Simulation summary

Compound	Case	Method	Remark	Zn 2p core-level shift (CLS) from the mean Zn binding energy in the pristine film [eV]
low-density a-InGaZnO4 model with ρ = 5.24 g·cm⁻³	Zn atom (with a share of the trapped electrons; neighbours O at 2.00, 2.07 and 2.14 Å; nearest metal Ga at 2.55 Å; 1.75 Å from the defect) at an O vacancy (charge 0; the missing O was bonded to 1 Ga and 2 Zn; nearest metals Ga at 1.6 Å, Zn at 1.7 Å, Zn at 2.1 Å, Zn at 2.9 Å and Ga at 3.0 Å)	LAK ΔSCF on r2SCAN geometries	not checked against measurements; a learned potential made the glass; includes a lasting rearrangement of the glass	-0.03